Compound, Symmetry, System, Method, Remark, Result
SnZnCu2Se3Te, Cm, "substitutional Mg impurity at the Zn site (Mg_Zn), on 1 of 4 sublattice sites", HSE06, -, D(E) averaged from about 0.4 eV below to about 0.4 eV above EF 0.017 states/eV per atom
vanadium tungsten oxide V6WO12, R-3, "neutral interstitial O (O_i), 38-atom supercell", r2SCAN+D3(BJ)-ATM, -, D(E) averaged from about 0.4 eV below to about 0.4 eV above EF 0.280 states/eV per atom; spin polarization near EF 98.73 %; total magnetic moment per cell 22 μ_B; maximum site-projected spin moment 1.590 μ_B
Y3Rh2 intermetallic, R-3, "neutral interstitial N (N_i), 30-atom supercell", r²SCAN, -, D(E) averaged from about 0.4 eV below to about 0.4 eV above EF 0.572 states/eV per atom
uranium cobalt arsenide UCoAs2, P4/nmm, "substitutional La impurity at the U site (La_U), on 1 of 8 sublattice sites", BEEF-vdW, -, D(E) averaged from about 0.4 eV below to about 0.4 eV above EF 1.272 states/eV per atom; spin polarization near EF 51.99 %; total magnetic moment per cell 16.37 μ_B; maximum site-projected spin moment 1.652 μ_B
La2Pt6PdB, R-3m, "Y substituting for La, 1 in 8", rMS-RPBEl, -, D(E) averaged from about 0.4 eV below to about 0.4 eV above EF 0.531 states/eV per atom
Mg5LaAg4 intermetallic, P4/mmm, "neutral Ag vacancy (V_Ag) (site 1 of 2), 40-atom supercell", r²SCAN, -, D(E) averaged from about 0.4 eV below to about 0.4 eV above EF 0.437 states/eV per atom
CaFe2Al3 intermetallic, Cmcm, "neutral Fe vacancy (V_Fe), 24-atom supercell", r²SCAN, -, D(E) averaged from about 0.4 eV below to about 0.4 eV above EF 0.550 states/eV per atom; spin polarization near EF -23.20 %; total magnetic moment per cell 14.46 μ_B; maximum site-projected spin moment 2.312 μ_B
orthorhombic MoCaO3, -, -, PBEsol, -, D(E) averaged from about 0.4 eV below to about 0.4 eV above EF 0.500 states/eV per atom
titanium telluride Ti5Te4, I4/m, "substitutional Ta impurity at the Ti site (Ta_Ti) (12-fold site), on 1 of 15 sublattice sites", SG4, -, D(E) averaged from about 0.4 eV below to about 0.4 eV above EF 0.736 states/eV per atom
SrMg6Ge2, P4/mmm, "Bi substituting for Ge, 1 in 8", r2SCAN+SOC, -, D(E) averaged from about 0.4 eV below to about 0.4 eV above EF 0.311 states/eV per atom
TiPdAu6, C2/m, -, PBEsol, -, D(E) averaged from about 0.4 eV below to about 0.4 eV above EF 0.586 states/eV per atom
calcium ruthenium iridium silicide Ca2RuIr3Si4, P-4m2, "substitutional Ni impurity at the Ru site (Ni_Ru), on 1 of 4 sublattice sites", r²SCAN, -, D(E) averaged from about 0.4 eV below to about 0.4 eV above EF 0.442 states/eV per atom
Ti2Ag intermetallic, I4/mmm, "substitutional Sb impurity at the Ti site (Sb_Ti), on 1 of 18 sublattice sites", vdW-DF-cx, -, D(E) averaged from about 0.4 eV below to about 0.4 eV above EF 0.844 states/eV per atom
Zr8Ga4CN3, P-3m1, "neutral Zr vacancy (site 1 of 4), 48-atom cell", HSEsol, -, D(E) averaged from about 0.4 eV below to about 0.4 eV above EF 0.291 states/eV per atom
B2 ruthenium monosilicide, -, -, HSE06, -, D(E) averaged from about 0.4 eV below to about 0.4 eV above EF 0.102 states/eV per atom
A15 wolfram, -, "Ta substitutional (Ta_W) (12-fold site), on 1 of 32 sublattice sites", r²SCAN, -, D(E) averaged from about 0.4 eV below to about 0.4 eV above EF 0.378 states/eV per atom
Cu3AsS4, I-42m, "substitutional I impurity at the S site (I_S), on 1 of 16 sublattice sites", TASK, -, D(E) averaged from about 0.4 eV below to about 0.4 eV above EF 0.273 states/eV per atom
Ba2SnBiO6, Fm-3m, -, AM05+U+SOC, -, D(E) averaged from about 0.4 eV below to about 0.4 eV above EF 0.105 states/eV per atom
Ru3Co2Al5 intermetallic, P2/m, -, revTPSS, -, D(E) averaged from about 0.4 eV below to about 0.4 eV above EF 0.667 states/eV per atom
LaScNi2Ga2 intermetallic, P-3m1, "neutral Ga on the Sc site (Ga_Sc), 24-atom supercell", r2SCAN+rVV10+SOC, -, D(E) averaged from about 0.4 eV below to about 0.4 eV above EF 0.658 states/eV per atom
Zr2HfSe3Te3, P3m1, "substitutional S impurity at the Te site (S_Te) (site 3 of 3), on 1 of 12 sublattice sites", rev-vdW-DF2, -, D(E) averaged from about 0.4 eV below to about 0.4 eV above EF 0.232 states/eV per atom
Pt11Al5, P2/m, "neutral Pt vacancy (site 1 of 7), 32-atom cell", PBEsol, -, D(E) averaged from about 0.4 eV below to about 0.4 eV above EF 0.370 states/eV per atom
Ti4WIn3 intermetallic, P4/mmm, -, PBEsol, -, D(E) averaged from about 0.4 eV below to about 0.4 eV above EF 0.771 states/eV per atom
MgLa12In3 intermetallic, P4/mmm, -, r²SCAN, -, D(E) averaged from about 0.4 eV below to about 0.4 eV above EF 1.234 states/eV per atom
MgCd3Ta2Pd18 intermetallic, I4mm, -, r2SCAN+D3(BJ)-ATM, -, D(E) averaged from about 0.4 eV below to about 0.4 eV above EF 0.638 states/eV per atom
cubic perovskite strontium ferrate(IV), Pm-3m, "substitutional Co impurity at the Fe site (Co_Fe), on 1 of 8 sublattice sites", HSE06, "doubtful: the run may have ended in a false, metastable or unconverged electronic or spin state", D(E) averaged from about 0.4 eV below to about 0.4 eV above EF 0.074 states/eV per atom; spin polarization near EF 85.74 %; total magnetic moment per cell 27 μ_B; maximum site-projected spin moment 3.960 μ_B
TaNbW6, Cmmm, "neutral Nb vacancy, 32-atom cell", r2SCAN+D3(BJ)-ATM, -, D(E) averaged from about 0.4 eV below to about 0.4 eV above EF 0.494 states/eV per atom
magnesium lanthanum vanadium oxide MgLa2VO6, R-3, "neutral O vacancy (Vac_O), 30-atom supercell", PBEsol, -, D(E) averaged from about 0.4 eV below to about 0.4 eV above EF 0.334 states/eV per atom; spin polarization near EF 98.08 %; total magnetic moment per cell 5 μ_B; maximum site-projected spin moment 1.260 μ_B
Sc3PdNi2 intermetallic, P4/mmm, "substitutional Co impurity at the Ni site (Co_Ni), on 1 of 8 sublattice sites", AM05, -, D(E) averaged from about 0.4 eV below to about 0.4 eV above EF 0.691 states/eV per atom
Cu4Sn3Bi intermetallic, Pmm2, "substitutional Pb impurity at the Bi site (Pb_Bi), on 1 of 4 sublattice sites", HSE06, -, D(E) averaged from about 0.4 eV below to about 0.4 eV above EF 0.306 states/eV per atom
Y3Au7Ga4 intermetallic, P-1, "substitutional Al impurity at the Ga site (Al_Ga) (5-fold site), on 1 of 8 sublattice sites", PBEsol, -, D(E) averaged from about 0.4 eV below to about 0.4 eV above EF 0.483 states/eV per atom
YRh5SnP2, P4/mmm, "neutral N interstitial, 36-atom cell", rMS-RPBEl, -, D(E) averaged from about 0.4 eV below to about 0.4 eV above EF 0.379 states/eV per atom